Computed values

According to PBEsol ΔSCF on HSE06 geometries, an O atom (bonded to 1 N at 1.50 Å and 2 Si at 1.71 to 1.77 Å; bonded to the added N; 1.4 Å into the amorphous SiO2 from the interface) at an O vacancy with added N (charge +1; 1.6 Å into the amorphous SiO2 from the interface) in a stack of amorphous SiO2 on amorphous InGaZnO4 (model 2) (remark: atoms' shifts narrowly missed their lab check; one small model of the interface; a final state kept from drawing electrons into an empty level) has an O 1s BE shift vs. the same atom without the defect of 2.78 eV, an O 1s core-level shift in the initial-state approximation, with respect to the same atom in the absence of the defect of 3.12 eV and a final-state contribution to the O 1s core-level shift relative to the same atom without the defect of -0.34 eV.
According to HSE06 ΔSCF, an O atom (bonded to 2 Hf at 2.00 to 2.26 Å and 2 Zr at 2.22 to 2.28 Å; 3.2 Å from the defect's centre; 2.4 Å into the orthorhombic Hf0.5Zr0.5O2 from the interface) at an O vacancy with added F (charge +1; 0.4 Å into the orthorhombic Hf0.5Zr0.5O2 from the interface) in a stack of orthorhombic Hf0.5Zr0.5O2(100) on amorphous SiO2 (remark: atoms' shifts narrowly missed their lab check; one small model of the interface; the alloy is an ordered stand-in) has a ΔEB(O 1s) relative to the mean defect-free o-Hf0.5Zr0.5O2 line of 0.72 eV.
At the HSE06 ΔSCF on r²SCAN+rVV10 geometries level, an O atom (in C2H6OSSb; bonded to C and Sb; accepting an H bond from O) of the adsorbed product of the step O-Sb(OEt)2* + H2S → O-Sb(OEt)(SH)* + EtOH (earlier: Sb(OEt)3 binds at O-H and loses OEt as EtOH) on low-cristobalite SiO2 (101) facet terminated by single silanols at 4.9/nm² (coverage 0.61 per nm²) (remark: not checked against measurements; the product may have lower forms; less sure, as electrons probably drifted into a level that the hole pulls down) shows a core-level O 1s binding-energy shift (relative to O bonded to C and Sb in gaseous Sb(OEt)3) of 0.31 eV.
According to r²SCAN ΔSCF, an O atom (neighbours Ga at 1.81 Å (which has 4 O), Zn at 1.94 Å (4 O), Zn at 2.02 Å (4 O), Zn at 2.21 Å (4 O)) in amorphous gallium-zinc oxide (1:2 Ga:Zn) (defect-free, quenched sample 4) (remark: not checked against measurements; a learned potential made the glass) has a core-electron binding energy shift ΔCEBE of O 1s from the O mean in the defect-free film of 0.12 eV.
At the PBEsol ΔSCF on r²SCAN geometries level, the La_Al-Y_Al associate in alpha-aluminium oxide (No. 167) (charge 0, atom: O with 2 Al at 1.80 to 1.92 Å, 1 La at 2.15 Å and 1 Y at 2.22 Å, 2.1 Å from the defect) (remark: such values missed their lab check) shows a ΔEB(O 1s) relative to the perfect crystal of -0.89 eV.
According to HSE06 ΔSCF, an O atom (bonded to 3 Al at 1.74 to 1.90 Å; 2.2 Å from the defect's centre; 3.0 Å into the amorphous Al2O3 from the interface at the Ga face (0001) of Al0.25Ga0.75N) at an O vacancy (charge 0; 3.6 Å into the amorphous Al2O3 from the interface at the Ga face (0001) of Al0.25Ga0.75N) in a stack of Al0.25Ga0.75N(0001)–Al2O3 interface structure (remark: atoms' shifts narrowly missed their lab check; one small model of the interface; the glass has partly ordered) has a ΔBE(O 1s) vs. the interior mean of defect-free amorphous Al2O3 of -0.49 eV.
According to HSE06 ΔSCF on r²SCAN geometries, an O atom (neighbours Ga at 1.80 Å (which has 4 O), Ga at 1.91 Å (5 O), In at 2.08 Å (5 O)) in amorphous mixed oxide of indium, gallium and zinc in the atomic proportions 4:1:1 (defect-free, quenched sample 6) (remark: not checked against measurements; a learned potential made the glass) has a core-electron binding energy shift ΔCEBE of O 1s from the O mean in the defect-free film of 0.48 eV.
At the HSE06 ΔSCF level, an added O atom (bonded to 1 H at 0.97 Å and 1 Si at 1.60 Å with an angle of 120°; 4.8 Å into the amorphous SiO2 from the interface) at a Si dangling bond (backed by three O) with added OH (charge 0; 4.5 Å into the amorphous SiO2 from the interface) in a stack of SiO2-on-silicon system with (110) substrate orientation (remark: atoms' shifts narrowly missed their lab check; one small model of the interface) shows a ΔBE(O 1s) vs. the interior mean of defect-free amorphous SiO2 of -0.38 eV.
According to r²SCAN ΔSCF on HSE06+D3(BJ) geometries, an O atom (bonded to 1 H at 0.97 Å and 2 Hf at 2.10 to 2.17 Å; bonded to the added H; 1.1 Å into the amorphous HfO2 from the interface) at Cl on S's site with added H (charge +1; spin moment 1 μB; 0.6 Å into the monolayer MoS2 from the interface) in a stack of amorphous HfO2 on monolayer MoS2 (remark: atoms' shifts narrowly missed their lab check; one small model of the interface; the mean of any spin-split line) has a ΔBE(O 1s) vs. the interior mean of defect-free amorphous HfO2 of 1.62 eV.
According to LAK ΔSCF on r²SCAN geometries, an O atom (neighbours Ga at 1.81 Å (which has 4 O), Ga at 1.83 Å (4 O), Ga at 1.90 Å (3 O); 3.01 Å from the defect) at an O vacancy with one H 2.6 Å away (charge -1; as H on metal; the missing O was bonded to 4 Ga; the metals nearest to the vacant site are Ga at 1.5 Å, Ga at 1.8 Å, Ga at 2.3 Å, Ga at 2.3 Å and Ga at 3.3 Å) in amorphous Ga2O3 (remark: not checked against measurements; a learned potential made the glass; metals trap two of the electrons; without the cell's charged background, about 0.2 eV higher per unit of positive charge) has a core-electron binding energy shift ΔCEBE of O 1s from the O mean in the defect-free film of -0.13 eV.
At the HSE06 ΔSCF level, an added O atom (bonded to 2 Si at 1.59 to 1.65 Å with an angle of 120°; 0.5 Å into the Si from the interface) at interstitial O (charge 0; 0.5 Å into the Si from the interface) in a stack of Si4O5N2 on Si(001) (remark: atoms' shifts narrowly missed their lab check; one small model of the interface; includes this model's interface dipole) shows a ΔBE(O 1s) vs. the interior mean of defect-free amorphous Si4O5N2 of -0.83 eV.
According to PBEsol ΔSCF on HSE06 geometries, an O atom (bonded to 3 Al at 1.73 to 1.94 Å; 2.5 Å from the defect's centre; 5.1 Å into the amorphous Al2O3 from the interface) at an O vacancy (charge +2; 5.1 Å into the amorphous Al2O3 from the interface) in a stack of amorphous Al2O3 on amorphous InGaZnO4 (remark: atoms' shifts narrowly missed their lab check; one small model of the interface; includes a wider rearrangement of the stack) has a ΔBE(O 1s) vs. the interior mean of defect-free amorphous Al2O3 of 0.30 eV, an O 1s initial-state shift with respect to the average binding energy in the interior of the amorphous Al2O3 without the defect of 0.37 eV and a screening contribution to the O 1s binding-energy shift with respect to the average inside the a-Al2O3 without the defect of -0.07 eV.
At the PBEsol ΔSCF on HSE06 geometries level, an O atom (bonded to 3 Si at 1.71 to 1.87 Å; 2.3 Å from the defect's centre; 0.5 Å into the 4H-SiC from the interface) at a Si vacancy (charge +1; spin moment 1 μB; 2.2 Å into the 4H-SiC from the interface) in a stack of SiO2/4H-SiC(11-20) stack (remark: atoms' shifts narrowly missed their lab check; one small model of the interface; the mean of any spin-split line; includes a wider rearrangement of the stack; atoms move off their sites) shows an O 1s BE shift vs. the same atom without the defect of 1.86 eV.
According to LAK ΔSCF on r²SCAN geometries, an O atom (of a hydroxyl; neighbours Ga at 2.03 Å (which has 5 O), Ga at 2.06 Å (5 O), In at 2.49 Å (5 O); H at 0.983 Å; 0.98 Å from the defect) at interstitial H (charge -1; as a hydroxyl; nearest metals Ga at 2.4 Å, Ga at 2.5 Å, Ga at 2.6 Å, Ga at 3.0 Å and In at 3.1 Å) in amorphous mixed oxide of indium, gallium and zinc in the atomic proportions 1:4:1 (remark: a learned potential made the glass; metals trap two of the electrons, and in HSE06 such forms are almost never as stable as charge +1; without the cell's charged background, about 0.2 eV higher per unit of positive charge) has a core-electron binding energy shift ΔCEBE of O 1s from the O mean in the defect-free film of 1.45 eV.
According to r²SCAN ΔSCF, the Al_La-Si_La associate in A-type lanthanum(III) oxide (charge -1, atom: O with 1 Si at 1.72 Å and 3 La at 2.54 to 2.80 Å, 1.7 Å from the defect) (remark: such values missed their lab check) has an oxygen 1s core-electron binding energy minus its value at the same site in the defect-free lattice of 0.62 eV, an O 1s core-level binding energy shift relative to the average over O sites in the perfect crystal of 0.75 eV, an initial-state contribution to the O 1s core-level shift relative to the same site in the perfect crystal of 0.37 eV and a final-state term of the O 1s CLS (referenced to the equivalent site in the defect-free bulk) of 0.25 eV.
At the PBEsol ΔSCF on r²SCAN+rVV10 geometries level, an O atom (in C3H7O; bonded to C, and to 3 Ta of the surface) of reacted iPrOH (split into C3H7O (on Ta) and H (on Ta)) on adsorbate-free Ta(110) (coverage 0.81 per nm²) (remark: not checked against measurements; other products may be lower) shows a core-level O 1s binding-energy shift (relative to O bonded to H and C in gaseous iPrOH, after adding the adsorbate-free surface's work function) of -1.34 eV.
At the HSE06 ΔSCF on r²SCAN geometries level, the Ga_In-Ti_In associate in c-indium sesquioxide (charge +1, on the In site with 6 O at 2.13 to 2.23 Å, atom: O with 1 Ti at 1.86 Å and 2 In at 2.21 to 2.26 Å, 1.9 Å from the defect) (remark: such values missed their lab check) shows a ΔEB(O 1s) relative to the perfect crystal of 0.12 eV.
According to HSE06 ΔSCF, an O atom (bonded to 1 In at 2.02 Å and 2 Hf at 2.11 to 2.12 Å; 2.4 Å from the defect's centre; 0.3 Å into the amorphous In3GaZn2O8 from the interface) at an O vacancy (charge 0; 0.7 Å into the amorphous In3GaZn2O8 from the interface) in a stack of amorphous HfO2 on an amorphous In3GaZn2O8 substrate (remark: atoms' shifts narrowly missed their lab check; one small model of the interface) has an O 1s BE shift vs. the same atom without the defect of 0.16 eV.
At the HSE06 ΔSCF level, an O atom (bonded to 1 H at 0.97 Å, 2 Zn at 1.96 to 2.05 Å and 1 Ga at 2.09 Å; bonded to the added H; 1.1 Å into the amorphous InGaZnO4 from the interface) at interstitial H (charge +1; 1.0 Å into the amorphous InGaZnO4 from the interface) in a stack of amorphous HfO2 on an amorphous InGaZnO4 substrate (remark: atoms' shifts narrowly missed their lab check; one small model of the interface) shows an O 1s BE shift vs. the same atom without the defect of 2.65 eV.
According to HSE06 ΔSCF on r²SCAN geometries, an O atom (neighbours Zn at 2.02 Å (which has 3 O), Zn at 2.05 Å (4 O), Zn at 2.08 Å (4 O), Zn at 2.11 Å (4 O), Zn at 2.17 Å (4 O); 2.75 Å from the defect) at an O vacancy (charge 0; the missing O was bonded to 4 Zn; nearest metals Zn at 1.7 Å, Zn at 1.8 Å, Zn at 1.9 Å, Zn at 2.1 Å and Zn at 3.2 Å) in amorphous indium-zinc oxide (1:5 In:Zn) (remark: not checked against measurements; a learned potential made the glass; it may ionize in a larger cell) has a core-electron binding energy shift ΔCEBE of O 1s from the O mean in the defect-free film of 0.13 eV.
According to r²SCAN ΔSCF, an O atom (of a hydroxyl; neighbours Zn at 2.04 Å (which has 4 O), Zn at 2.07 Å (4 O), In at 2.31 Å (6 O); H at 1.005 Å; 1.01 Å from the defect) at interstitial H (charge +1; as a hydroxyl; nearest metals Zn at 2.2 Å, Zn at 2.5 Å, In at 2.7 Å, In at 2.8 Å and Zn at 2.8 Å) in amorphous indium-zinc oxide (1:3 In:Zn) (remark: a learned potential made the glass; without the cell's charged background, about 0.2 eV higher per unit of positive charge) has a core-electron binding energy shift ΔCEBE of O 1s from the O mean in the defect-free film of 1.41 eV.
At the HSE06 ΔSCF on r²SCAN geometries level, the C_O-La_Zr associate in monoclinic zirconium oxide (charge +3, on the O site with 3 Zr at 2.05 to 2.16 Å, atom: O with 1 C at 1.32 Å, 2 Zr at 2.30 to 2.32 Å and 1 La at 2.46 Å, 1.3 Å from the defect) (remark: such values missed their lab check) shows an oxygen 1s core-electron binding energy minus its value at the same site in the defect-free lattice of 3.54 eV and an O 1s core-level binding energy shift relative to the average over O sites in the perfect crystal of 3.29 eV.
At the PBEsol ΔSCF on r²SCAN+rVV10 geometries level, an O atom (bonded to O, and to P of the surface) of intact adsorbed O2 on clean InP(110) (coverage 0.68 per nm²) (remark: not checked against measurements; a bond of the surface opens; less sure, as electrons probably drifted into a level that the hole pulls down) shows a ΔEB(O 1s) relative to O bound to 2 H in H2O(g) of -2.90 eV.
According to r²SCAN ΔSCF, an O atom (neighbours Ga at 1.85 Å (which has 4 O), Zn at 1.99 Å (4 O), Zn at 2.00 Å (4 O), In at 2.44 Å (5 O); 1.94 Å from the defect) at an O vacancy (charge +2; the missing O was bonded to 1 In and 2 Zn; nearest metals Zn at 2.0 Å, In at 2.2 Å, Zn at 2.4 Å, Ga at 2.7 Å and Ga at 2.7 Å) in amorphous InGaZnO4 (a-InGaZnO4) (remark: not checked against measurements; a learned potential made the glass; without the cell's charged background, about 0.2 eV higher per unit of positive charge) has a core-electron binding energy shift ΔCEBE of O 1s from the O mean in the defect-free film of 0.60 eV.
According to r²SCAN ΔSCF on r²SCAN+rVV10 geometries, an O atom (in C4H13N2OTi; bonded to H and Ti; donating an H bond to O) of the adsorbed product of the step O-Ti(NMe2)3* + OH → O-Ti(NMe2)2(OH)* + NMe2 (earlier: Ti(NMe2)4 binds at O-H and loses NMe2 as HNMe2) on surface-hydroxylated anatase TiO2(001) (4.7 OH_t/nm²) (coverage 0.78 per nm²) (remark: not checked against measurements; the real surface's full reconstruction is left out; the product may have lower forms) has a ΔEB(O 1s) relative to O bound to 2 H in H2O(g) of -3.71 eV, an initial-state part of BE(O 1s) − BE(1s of O bonded to 2 H in H2O gas) of -0.16 eV and a final-state contribution to the O 1s core-level shift relative to O bonded to 2 H in gas-phase H2O of -3.55 eV.
According to HSE06 ΔSCF on r²SCAN geometries, an O atom (neighbours Ga at 1.81 Å (which has 4 O), Ga at 2.01 Å (4 O), In at 2.11 Å (4 O); 2.4 Å from the defect) at interstitial H (charge -1; as H on metal; nearest metals Ga at 1.6 Å, In at 2.2 Å, Zn at 2.6 Å, Zn at 2.7 Å and Ga at 3.6 Å) in amorphous mixed oxide of indium, gallium and zinc in the atomic proportions 1:1:2 (remark: not checked against measurements; a learned potential made the glass; usually not the lowest form at this charge; includes a lasting rearrangement of the glass; without the cell's charged background, about 0.2 eV higher per unit of positive charge) has a core-electron binding energy shift ΔCEBE of O 1s from the O mean in the defect-free film of 0.01 eV.
At the r²SCAN ΔSCF on r²SCAN+rVV10 geometries level, an O atom (in OH; bonded to H, and to Ti of the surface) of the adsorbed product of the step H2O → OH* + H* (H2O dissociates at a bond to H) on clean TiN(100) (coverage 0.86 per nm²) (remark: not checked against measurements; the product may have lower forms) shows an EB(O 1s) + Φ(adsorbate-free surface) − EB(O 1s of O bonded to 2 H in gas-phase H2O) of -6.48 eV, an oxygen 1s chemical shift (initial-state part, relative to oxygen bonded to 2 H in H2O vapour, after adding the work function of the surface without adsorbates) of -1.76 eV and a final-state (FS) term of the O 1s CLS (ref. O bound to 2 H in H2O gas, adsorbate-free surface WF added) of -4.72 eV.
According to HSE06 ΔSCF, an O atom (bonded to 2 Si at 1.63 to 1.64 Å with an angle of 136°; 5.8 Å from the defect's centre; 1.5 Å into the amorphous SiO2 from the SiO2/HfO2 interface nearest the channel's lower face) at interstitial H (charge +1; 0.2 Å into the amorphous SiO2 from the SiO2/HfO2 interface nearest the channel's lower face) in a stack of HfO2/SiO2 on a (110)-oriented silicon substrate (remark: atoms' shifts narrowly missed their lab check; one small model of the interface) has an O 1s XPS chemical shift from the mean line inside the amorphous SiO2 on the top face of the channel in the defect-free stack of 0.25 eV.
At the r²SCAN ΔSCF level, an O atom (neighbours Zn at 2.02 Å (which has 4 O), In at 2.10 Å (5 O), In at 2.25 Å (6 O), In at 2.28 Å (6 O); 2.65 Å from the defect) at an O vacancy holding one H (charge +1; as H on metal; the missing O was bonded to 3 In and 1 Zn; nearest metals In at 2.0 Å, Zn at 2.2 Å, In at 2.2 Å, In at 2.7 Å and Zn at 3.3 Å) in amorphous indium-zinc oxide (2:1 In:Zn) (remark: not checked against measurements; a learned potential made the glass; without the cell's charged background, about 0.2 eV higher per unit of positive charge) shows a core-electron binding energy shift ΔCEBE of O 1s from the O mean in the defect-free film of 0.39 eV.
At the PBEsol ΔSCF on r²SCAN+rVV10 geometries level, an O atom (bonded to C and Ru; O-C 1.25 Å, O-Ru 2.11 Å) of intact adsorbed Ru(acac)3 on adsorbate-free Ru(0001) (coverage 0.63 per nm²) (remark: not checked against measurements; partly dissociated, with a bond stretched by over 18%) shows an EB(O 1s) + Φ(adsorbate-free surface) − EB(O 1s of O bonded to 2 H in gas-phase H2O) of -3.67 eV.
According to PBEsol ΔSCF on HSE06 geometries, an O atom (bonded to 4 Hf at 2.09 to 2.26 Å; 2.1 Å from the defect's centre; 5.2 Å into the monoclinic HfO2 from the interface) at interstitial H (charge -1; 4.5 Å into the monoclinic HfO2 from the interface) in a stack of monoclinic HfO2(001) on amorphous SiO2 (remark: atoms' shifts narrowly missed their lab check; one small model of the interface) has an O 1s BE shift vs. the mean BE inside defect-free m-HfO2 of -0.24 eV, an O 1s binding energy shift due to initial-state effects, taking as reference the mean line inside the defect-free monoclinic HfO2 layer of -0.22 eV and an O 1s final-state shift relative to the mean line of the defect-free monoclinic HfO2 interior of -0.02 eV.
According to r²SCAN ΔSCF, an O atom (neighbours In at 2.07 Å (which has 6 O), In at 2.16 Å (6 O), In at 2.18 Å (6 O); 2.43 Å from the defect) at an O vacancy holding one H (charge -1; as H on metal; the missing O was bonded to 2 In and 1 Ga; nearest metals Ga at 1.7 Å, In at 1.8 Å, In at 2.2 Å, Ga at 3.1 Å and Ga at 3.4 Å) in amorphous In-Ga-Zn oxide (In:Ga:Zn = 3:2:1) (remark: not checked against measurements; a learned potential made the glass; it may ionize in a larger cell; metals trap two of the electrons, and in HSE06 such forms are almost never as stable as charge +1; without the cell's charged background, about 0.2 eV higher per unit of positive charge) has a core-electron binding energy shift ΔCEBE of O 1s from the O mean in the defect-free film of -0.89 eV.